Calculated properties

formula, space group, functional, net magnetization [μB/atom]
Co₄FeMn₃, Pmmm, PBEsol, 2.10